Computed values

At the PET-OMAD-S (machine-learned potential) level, In at the Au position in A15 AuTa3 (1 in 8) shows a substitutional energy of 0.7 eV.
According to r2SCAN, Br at the C position in cubic niobium carbide (1 in 16) has a substitutional energy of 3.3 eV.
At the PBEsol level, Ni substituting for Au (10-fold site) in MgAu5As (space group P4/mmm) (1 in 20) shows a substitutional energy of 0.1 eV.
At the HSE06 level, Cr at the Mo position (site 1 of 3) in Mo3W3TaN7 (space group Cm, monoclinic) (1 in 9) shows a substitutional energy of -1.2 eV.
At the PET-OMat-S (machine-learned potential) level, Re at the Nb position in scheelite lanthanum niobate (1 in 8) shows a substitutional energy of 4.7 eV.
At the PET-OMat-S (machine-learned potential) level, La at the Ca position in CaBa7 (space group Fm-3m, cubic) (1 in 4) shows a substitutional energy of 0.6 eV.
At the PBEsol level, Ca at the Cd position in stannite SnCdCu2Te4 (1 in 4) shows a substitutional energy of -1.5 eV.
According to optB88-vdW, Au at the Cu position in InCu2Mg (space group P6_3/mmc, hexagonal) (1 in 12) (remark: doubtful: it includes the strain energy of another functional's geometry) has a substitutional energy of -0.7 eV.
According to r2SCAN, Sb at the Ge position (site 4 of 7) in Ge13C (space group I-4m2, tetragonal) (1 in 26) has a substitutional energy of 1.0 eV.
According to r2SCAN, Si substituting for Al (site 3 of 6) in RuCu3Al6 (space group P3m1) (1 in 24) has a substitutional energy of 0.3 eV.
At the r2SCAN+rVV10 level, Ru at the Ti position in titanium trisulfide (TiS3) (space group P2_1/m, monoclinic) (1 in 8) shows a substitutional energy of 4.2 eV.
According to r2SCAN, Te substituting for Br in Cs2HfBrI5 (space group I4mm) (1 in 4) has a substitutional energy of 2.8 eV.